DFT results

We ran r²SCAN on a (21-30)-oriented surface of Hf5Si3B (P63/mcm) and found that its workfunction is 4.40 eV.
When a (01-11)-oriented surface of lanthanum aluminum silicide (LaAl2Si2) (P-3m1) is calculated with r²SCAN, the workfunction is 3.37 eV.
When the (211) surface of Nb6IrSi (F4132) is calculated with r²SCAN, the workfunction is 3.89 eV.
We ran r²SCAN on a (10-11)-oriented surface of nickel germanide (Ni3Ge) (P63/mmc) (no spin) and found that its workfunction is 4.70 eV.
We ran PBEsol on a (01-15)-oriented surface of Y-Ni-Rh-Pd compound Y4NiRh2Pd (R-3m) (no spin) and found that its workfunction is 3.23 eV.
When a (102)-oriented surface of Cu4KTe2S (P4/mmm) is calculated with PBEsol, the workfunction is 4.53 eV.
When a (001)-oriented surface of Fe-Co compound Fe2Co (I4/mmm) is calculated with r²SCAN, the workfunction is 3.85 eV.
We ran r²SCAN on the (110) surface of Cu4Si (P213) and found that its workfunction is 4.78 eV.
We ran r2SCAN+rVV10 on a (001)-oriented surface of Rh-Bi compound RhBi3 (Pnma) and found that its workfunction is 3.94 eV.
We ran r²SCAN on a (11-26)-oriented surface of Fe-Sn compound Fe8Sn (R-3) and found that its workfunction is 4.08 eV.
We ran r²SCAN on a (11-26)-oriented surface of Mo2ScB4P (P-6m2) and found that its workfunction is 4.21 eV.
When the (111) surface of Pt2Si (Fm-3m) is calculated with r²SCAN, the workfunction is 4.93 eV. As measured, Pt2Si (I4/mmm) has a work function of 5.6 eV.
When a (001)-oriented surface of tin antimonide (SnSb2) (Cmmm) is calculated with r2SCAN+rVV10, the workfunction is 4.26 eV.
When a (103)-oriented surface of Fe-Cu-Au compound Fe3Cu2Au3 (P4/mmm) is calculated with r²SCAN, the workfunction is 4.58 eV.
We ran r2SCAN+rVV10 on a (210)-oriented surface of bismuth indium selenide (BiInSe2) (P4/mmm) and found that its workfunction is 4.27 eV.
We ran PBEsol on the (221) surface of VRu3 (Pm-3m) and found that its workfunction is 4.58 eV.
When a (012)-oriented surface of cobalt iridium selenide (CoIrSe3) (P21/c) (no spin) is calculated with r2SCAN+rVV10, the workfunction is 5.12 eV.
When a (221)-oriented surface of niobium indium antimonide (Nb6InSb) (Pm-3) is calculated with PBEsol, the workfunction is 3.93 eV.
We ran r²SCAN on a (011)-oriented surface of chromium cobalt boride (CrCoB8) (P2/m) and found that its workfunction is 5.05 eV.
We ran PBEsol on a (11-20)-oriented surface of Zn4Pr2AsSe3S2 (R3m) and found that its workfunction is 3.87 eV.
We ran r²SCAN on a (20-23)-oriented surface of lanthanum sulfide (LaS) (P63/mmc) and found that its workfunction is 2.52 eV. Measurements on LaS (phase not stated) find a work function of 3.73 eV (1500 K, thermionic emission).
When a (0001)-oriented surface of magnesium tantalum oxide (Mg3Ta6O11) (P-3m1) is calculated with r²SCAN, the workfunction is 3.32 eV.
We ran r²SCAN on a (01-11)-oriented surface of Ta-Nb-Mo compound TaNb2Mo3 (P-3m1) and found that its workfunction is 4.00 eV.
When a (001)-oriented surface of K2GeH2 (P-1) is calculated with r²SCAN, the workfunction is 2.46 eV.